First-principles data

* Cl16 I3 Li1 Rb4 Sn8 Te1 (space group #1): r2SCAN, on the structure from HSEsol electronic contribution to the dielectric constant (r2SCAN) 4.05
* Br5 Ca1 Na1 (space group #62): r2SCAN, on the structure from HSEsol electronic contribution to the dielectric constant (r2SCAN) 3.67
* Mo1 Te2 (space group #160): r2SCAN, on the structure from HSE06+D3 electronic contribution to the dielectric constant (r2SCAN) 17.35 [experiment: Mo1 Te2 (2H, P63/mmc): electronic permittivity 20.3 (in the basal plane, infrared reflectivity)]